Simulation summary

- P substituting for Si at the Σ9 (221)[1-10] symmetric tilt grain boundary in fluorite CoSi2, one impurity atom per 1.27 nm²: RPBE (remark: not checked against measurements) solute binding energy at the most stable site relative to a substitutional site in bulk CoSi2, negative if bound -0.34 eV